1. Ta₃Nb₄W₂ (space group C2/m): DFT (r2SCAN) average volume per atom 17.5 A^3/atom